crystal	space group	case	method	work function [eV]
ScZr2N3	Immm	(103) surface	DFT-PBEsol	2.27
ThMo2Ge2C	P4/mmm	(001) surface	r2SCAN+rVV10	3.11
CaLaGe3	Cmcm	(150) surface	DFT (r2SCAN)	3.05
CoAuSn2	P-3m1	(01-11) surface, no spin	RPBE	4.30
LaMg4Al2	Cmmm	(041) surface	DFT (r2SCAN)	3.63
Mg6Ni	P-1	(101) surface, no spin	DFT (r2SCAN)	3.85
V6CoIr	Pm-3	(111) surface	DFT (r2SCAN)	3.90
LiSc4O5	I4/m	(110) surface	DFT (r2SCAN)	2.67
platinum monoboride (PtB)	R-3m	(10-17) surface	DFT (r2SCAN)	4.22
Ca2Co2Br	P63/mmc	(0001) surface	DFT (r2SCAN)	3.81
MnBe2	P63/mmc	(11-21) surface	DFT (r2SCAN)	4.50
Sc5Sn4	Pnma	(111) surface	DFT (r2SCAN)	4.13